{"formula": "tetragonal FrK₂NbO₄", "sg": "I4̄2m", "xc": "LDA", "mean electron effective mass [electron masses]": 0.52}
{"formula": "orthorhombic CaAg₂Ga", "sg": "Pnma", "case": "(100) face, 11.6 Å thin film", "xc": "PBEsol", "work function [eV]": 2.82}
{"formula": "tetragonal MnCo₃Al₄", "sg": "P4/mmm", "xc": "HSEsol", "calculated band gap [eV]": 0.00}
{"formula": "hexagonal PdAu₃Cu₂In₃", "sg": "P6̄2m", "xc": "BLYP", "remark": "doubtful: it includes the strain energy of another functional's geometry", "formation energy [eV per atom]": 0.02}
{"formula": "tetragonal HfNb₂Si₂", "sg": "P4/mbm", "case": "(100) face, 6.8 Å thin film", "xc": "r²SCAN+SOC", "surface energy [J/m²]": 2.76}
{"formula": "tetragonal RbK₄CuO₂Se", "sg": "P4/mmm", "case": "Ba substituting for Rb, 1/4 substitution", "xc": "MACE-MPA-0 (machine-learned potential)", "substitution energy [eV]": -0.95}
{"formula": "rhombohedral Sc₄RuZnGa₂", "sg": "R3̄m", "xc": "r²SCAN+D3(BJ)-ATM", "density of states within about 0.4 eV of the Fermi level [states/eV per atom]": 0.434}
{"formula": "BaBi2O6", "sg": "P-31m", "case": "(10-11) surface, 11.1 Å film", "xc": "PBEsol", "ionization potential [eV]": 6.81}